crystal & space group & system & functional & density of states within about 0.2 eV of the Fermi level [states/eV per atom] \\
\hline
intermetallic In8GaSn6 & No. 148 & (0001) facet, film 12.7 angstroms in thickness & LDA & 0.487 \\